wurtzite BAs (space group P63mc) by r²SCAN => closest B–As contact distance 2.07 Å
NbSbO₄ (space group Pnna) by r²SCAN => closest Nb–O contact distance 1.85 Å, closest Sb–O contact distance 2.02 Å
Co₃(BO₃)(PO₄) (space group Cm) by r2SCAN+U => closest B–O contact distance 1.37 Å, closest P–O contact distance 1.54 Å, closest Co–O contact distance 2.01 Å
hexagonal Li3P (space group P63/mmc) by r²SCAN => closest Li–P contact distance 2.44 Å, smallest lithium–lithium separation d_min 2.50 Å
BiMnSe₂I (space group C2/m) by r2SCAN+rVV10 => closest Mn–Se contact distance 2.64 Å, closest Bi–Se contact distance 2.72 Å, closest Mn–I contact distance 2.85 Å
NdSBr (space group P2₁/c) by r2SCAN+rVV10 => closest Nd–S contact distance 2.80 Å, closest Nd–Br contact distance 3.00 Å
beta-BeI₂ by r2SCAN+rVV10 => closest Be–I contact distance 2.40 Å
ThB₂C (space group R-3m) by r²SCAN => closest B–C contact distance 1.50 Å, closest Th–C contact distance 2.58 Å
Sm₃(BO₃)S₃ (space group P-1) by r²SCAN => closest B–O contact distance 1.37 Å, closest Sm–O contact distance 2.30 Å, closest Sm–S contact distance 2.80 Å
PrPO₄ (space group P2₁/c) by r²SCAN => closest P–O contact distance 1.53 Å, closest Pr–O contact distance 2.46 Å
Rb₂NaMnF₆ (space group I4/mmm) by r2SCAN+U => closest Mn–F contact distance 1.87 Å, closest Na–F contact distance 2.25 Å, closest Rb–F contact distance 2.94 Å
SiAs₂Te₄ (space group R-3m) by r2SCAN+rVV10 => closest As–Te contact distance 2.83 Å, closest Si–Te contact distance 2.86 Å
RbNaTiO₃ (space group C2/c) by r²SCAN => closest Ti–O contact distance 1.76 Å, closest Na–O contact distance 2.32 Å, closest Rb–O contact distance 2.84 Å
BaCr2As2 (space group I4/mmm) by r²SCAN => closest Cr–As contact distance 2.53 Å, closest Ba–As contact distance 3.47 Å
BaCaMgSbAs (space group Cmc2₁) by r2SCAN+rVV10 => closest Mg–As contact distance 2.75 Å, closest Mg–Sb contact distance 2.80 Å, closest Ca–As contact distance 3.06 Å, closest Ba–As contact distance 3.44 Å
BaIBr (space group Pnma) by r2SCAN+rVV10 => closest Ba–Br contact distance 3.26 Å, closest Ba–I contact distance 3.64 Å
cristobalite-type BAsO4 (space group I-4) by r²SCAN => closest B–O contact distance 1.47 Å, closest As–O contact distance 1.69 Å
Sr₄AlMoO₈ (space group Cmmm) by r2SCAN+U => closest Al–O contact distance 1.90 Å, closest Mo–O contact distance 1.94 Å, closest Sr–O contact distance 2.46 Å
CdZn₂O₃ (space group Cc) by r²SCAN => closest Zn–O contact distance 1.96 Å, closest Cd–O contact distance 2.19 Å
Tl2CO3 (space group C2/m) by r2SCAN+rVV10 => closest C–O contact distance 1.28 Å, closest Tl–O contact distance 2.66 Å
VO₂ (space group C2/m) by r2SCAN+U => closest V–O contact distance 1.74 Å
Na₄SiO₄ (space group P-1) by r²SCAN => closest Si–O contact distance 1.64 Å, closest Na–O contact distance 2.26 Å
Cr₃C (space group Pnma) by r²SCAN => closest Cr–C contact distance 2.05 Å
Sr₂Zn₂O₂SeS (space group P3m1) by r²SCAN => closest Zn–O contact distance 1.89 Å, closest Sr–O contact distance 2.41 Å, closest Zn–S contact distance 2.43 Å, closest Zn–Se contact distance 2.48 Å